Computed values

hydroxylated α-cristobalite SiO2(101) with 4.9 single silanols per nm², reaction O-Ni(C5H5)* + H2O + H2O → O-Ni(OH)* + CpH + H2O (co-reactant's ligand exchange; following O-H* + NiCp2 → O-Ni(C5H5)* + CpH; the grafted Ni is bonded to one O of the surface), periodic surface cell, 1.63 nm² by transition-state theory on ωB97M-V//r²SCAN+rVV10 (remark: r2SCAN+rVV10 missed its lab check on barriers; a higher saddle may lie on the way; a spin crossing wasn't calculated; the path was followed in a higher electronic state) → log10 of the rate constant in s⁻¹ from the adsorbed state at 100 °C -18.7, log10 of the rate constant in s⁻¹ from the adsorbed state at 200 °C -12.2, log10 of the rate constant in s⁻¹ from the adsorbed state at 300 °C -8.1, log10 of the rate constant in s⁻¹ from the adsorbed state at 400 °C -5.1